Simulation summary

Task: estimate the RPBE + harmonic transition-state theory on rescaled r2SCAN geometries and vibrations result for Cl migration by the interstitial mechanism in Ti2CN [I41/amd] (at rest Cl takes a site of C and pushes that atom out, in the fastest direction, along [001], under 1 bar each of HCl and H2, as if the solution stayed dilute and no compound formed) (remark: not checked against measurements; the lowest interstitial has a host atom off its site, which may take a high barrier to reach; in the undisturbed crystal it would dissolve less, bind to vacancies much more strongly and perhaps move faster; the small cell strains the interstitial, raising its energy; the small cell strains the saddle, raising its energy; a lower path may have been missed; reaching this path from the most stable site may cost more).
Answer: base-10 logarithm of the permeability in atoms per meter per second at 100 °C -138.5, base-10 logarithm of the permeability in atoms per meter per second at 400 °C -69.3 and base-10 logarithm of the permeability in atoms per meter per second at 800 °C -37.2

Task: estimate the RPBE + harmonic transition-state theory on rescaled r2SCAN geometries and vibrations result for He_i diffusion in pentatitanium trisilicide [P6_3/mcm, no. 193] (fast axis [001], p(He) = 1 bar, dilute-limit approximation, compound formation neglected) (remark: not checked against measurements).
Answer: base-10 logarithm of the permeability in atoms per meter per second at 100 °C -19.8, base-10 logarithm of the permeability in atoms per meter per second at 400 °C -3.3 and base-10 logarithm of the permeability in atoms per meter per second at 800 °C 4.4

Task: estimate the r2SCAN + harmonic transition-state theory result for F_i diffusion in molybdenum disilicide [I4/mmm, no. 139] (along the fastest axis, parallel to the (001) plane, HF and H2 partial pressures of 1 bar each, dilute-solution approximation, compound formation neglected) (remark: not checked against measurements).
Answer: base-10 logarithm of the permeability in atoms per meter per second at 100 °C -58.8, base-10 logarithm of the permeability in atoms per meter per second at 400 °C -24.6 and base-10 logarithm of the permeability in atoms per meter per second at 800 °C -8.7